When In substituting for Pb in BaCaPb (Pnma) (1 in 8) is calculated with vdW-DF2, the computed gap between filled and empty levels is 0.000 eV.

We ran rMS-RPBEl on Si13C (Imm2) and found that its computed gap between filled and empty levels is 0.097 eV.

When a neutral missing niobium atom (site 1 of 4) in Nb2AsP (P1) (24-atom cell) is calculated with DFT (r2SCAN), the computed gap between filled and empty levels is 0.000 eV.

We ran DFT-PBEsol on a neutral N vacancy in RbC2N2I3 (Pmmn) (32-atom cell) and found that its computed gap between filled and empty levels is 0.245 eV.

We ran rVV10 on a sulfur-for-selenium substitution (site 1 of 4) in In3GaSe4 (P-6m2) (1 in 24) and found that its computed gap between filled and empty levels is 0.025 eV.

We ran DFT (LDA) on a neutral missing gallium atom (site 1 of 3) in Ga3Al2N2P3 (Cm) (30-atom cell) and found that its computed gap between filled and empty levels is 0.000 eV.

We ran rev-vdW-DF2 on Sn substituting for Si in Mg2Si (Fm-3m) (1 in 16) and found that its computed gap between filled and empty levels is 0.159 eV.

When a gallium-for-zinc substitution (site 3 of 4) in Hg3Zn4Te7 (Cm) (25% Ga) is calculated with DFT (r2SCAN), the computed gap between filled and empty levels is 0.000 eV.

We ran DD-RSH-CAM+SOC on a tin-for-lead substitution (site 4 of 4) in Pb7STe6 (C2/m) (1 in 21) and found that its computed gap between filled and empty levels is 0.081 eV.

We ran MS-PBEl on Mg2Hg3Zn2SbTe6 (P1) (far pair) and found that its computed gap between filled and empty levels is 0.000 eV.

When a bismuth-for-sulfur substitution in MgCdSSe (Pmc2_1) (1 in 8) is calculated with hybrid DFT (HSE06), the computed gap between filled and empty levels is 0.978 eV, the net spin moment of the cell is 1 μB and the largest spin moment on one atom is 0.337 μB.

We ran hybrid DFT (HSE06) on Y substituting for Zr in HfZrTiPd4As4 (Pm) (1 in 4) and found that its computed gap between filled and empty levels is 0.000 eV.

When a cobalt-for-rhodium substitution in BiRhF6 (R-3) (1 in 4) is calculated with hybrid DFT (HSE06), the computed gap between filled and empty levels is 1.355 eV, the net spin moment of the cell is 4 μB and the largest spin moment on one atom is 3.311 μB.

We ran DD-r²SCANH on a niobium-for-molybdenum substitution (site 1 of 2) in alpha-NiMoO4 (1 in 4) (remark: doubtful: the k-mesh, or the interpolation on it, may be too coarse) and found that its computed gap between filled and empty levels is 0.213 eV.

We ran hybrid DFT (HSE06) on a nitrogen-for-sulfur substitution in YAsS (Pnma) (1 in 16) and found that its computed gap between filled and empty levels is 0.000 eV.

When a tantalum-for-magnesium substitution in MgB4 (Pnma) (1 in 8) is calculated with hybrid DFT (HSE06) (remark: doubtful: the moment doesn't fit the electron count, so bands are partly filled on this k-mesh), the computed gap between filled and empty levels is 0.000 eV, the net spin moment of the cell is 0.750 μB and the largest spin moment on one atom is 0.347 μB.

When La8PtGe5 (I-4) is calculated with HISS+SOC (remark: doubtful), the computed gap between filled and empty levels is 0.081 eV.

When In7GaP4As4 (Pmm2) is calculated with DFT (LDA), the computed gap between filled and empty levels is 0.022 eV.

We ran DFT-PBEsol on a sodium-for-molybdenum substitution in 2H-MoSe2 (1 in 8) (remark: doubtful: the moment doesn't fit the electron count, so bands are partly filled on this k-mesh) and found that its computed gap between filled and empty levels is 0.000 eV.

We ran DD-RSH-CAM on a neutral missing nitrogen atom in TaN (I4_1md) (36-atom cell) (remark: doubtful: the run may have ended in a false, metastable or unconverged electronic or spin state) and found that its computed gap between filled and empty levels is 0.000 eV and its largest spin moment on one atom is 0.070 μB.

We ran rev-vdW-DF2 on HfMoSb4 (Cm) and found that its computed gap between filled and empty levels is 0.000 eV.

We ran DFT (r2SCAN) on a chlorine-for-oxygen substitution (site 2 of 3) in Sr2ScNbO6 (P2_1/c) (1 in 24) and found that its computed gap between filled and empty levels is 0.000 eV.

We ran BEEF-vdW on an arsenic-for-nickel substitution (site 1 of 2) in CaNi4O8 (R-3m) (1 in 8) and found that its computed gap between filled and empty levels is 0.000 eV.

When Mn substituting for Ag (next to 3 Ag and 5 Te) in Ag2Te2Se (P-1) (1 in 12) is calculated with DFT-PBEsol (remark: doubtful: the moment doesn't fit the electron count, so bands are partly filled on this k-mesh), the computed gap between filled and empty levels is 0.000 eV.